Computed values

Q: What does r2SCAN+rVV10 give for InAl<sub>3</sub>P<sub>4</sub> (No. 215)?
A: The heat of formation is -0.62 eV/atom.

Task: estimate the r2SCAN+rVV10 result for Ac3Mg2Zn9 (Immm).
Answer: heat of formation -0.28 eV/atom

Q: What does DFT (r2SCAN) give for Fe<sub>4</sub>B (No. 221)?
A: The heat of formation is 0.20 eV/atom.

Task: estimate the DFT (r2SCAN) result for Hf<sub>4</sub>TaC<sub>4</sub> (No. 87).
Answer: heat of formation -0.91 eV/atom